Computed values

Q: What does r²SCAN give for Zr2Hf3MgN6 (C2/m)?
A: The worst-axis ρ_0λ is 28.6 ×10⁻¹⁶ Ω m².

Q: What does r²SCAN give for CuNiZrMg (F-43m)?
A: The E_form is -0.22 eV atom⁻¹.

Q: What does r²SCAN give for IrRhSrP2 (I-4m2)?
A: The spectral position of the reflectivity minimum is 520 nm and the reflectance at the dip minimum is 34 %.

Task: estimate the r²SCAN result for In4AuPdNa2 (Amm2).
Answer: N(E_F) including spin-orbit coupling 0.36 per eV per atom

Q: What does r²SCAN give for Ga2Cu3La3 (Cmcm)?
A: The N(E_F) is 0.96 per eV per atom.

Task: estimate the r²SCAN+rVV10 result for YBi2S4Cl (C2/m).
Answer: average volume per atom 24.2 Å3/atom

Q: What does r²SCAN give for Sn4In (Immm)?
A: The plasma frequency is 9.42 eV, the rms Fermi velocity ⟨v_F²⟩^(1/2) is 13.9 ×10⁵ m/s, the ρ·λ is 8.02 ×10⁻¹⁶ Ω m², the minimum plasma energy ħω_p is 8.55 eV, the maximum Drude plasma frequency is 10.10 eV and the ρ_0λ along the best axis is 7.15 ×10⁻¹⁶ Ω m².

Q: What does r²SCAN give for Mn5Co8Ga3 (R-3m)?
A: The rigidity modulus is 104 GPa, the E-modulus is 259 GPa, the transverse contraction ratio is 0.25, the mass density is 8.47 g/cm³, the bulk modulus is 174 GPa and the universal anisotropic index is 1.1.